Calculated properties

- Y-doped monoclinic Hf0.5Zr0.5O2 (P21/c) with Y on 6.25% of cation sites and charge-compensating vacancies on 1.56% of O sites, epitaxially strained to the (111) plane of the polar phase at +1% biaxial strain, in its own lowest-energy orientation, single Hf15Zr15Y2O63 SQS: PBEsol (remark: not checked against measurements; the monoclinic phase is strongly distorted) tr(ε^S)/3 (static, relative) 29.5, static permittivity normal to the film at fixed strain, with its long axis at about 55° to the film's normal, its twofold axis at about 55° to the film's normal and the normal within its acute angle 25.9, orientationally averaged ε∞ 5.03, lowest principal clamped static permittivity ε^S 19.4, intermediate principal static κ at fixed strain 25.5, largest principal static dielectric constant at fixed strain 43.5